Simulation summary

1. diamond cubic Si (Fd-3m), Be on Si's site, charge -2, Td symmetry: HSE06 at r²SCAN's lattice Be–Si separation averaged over 4 neighbours of the defect's beryllium atom (64-site supercell, single-k-point sampling) 2.211 Å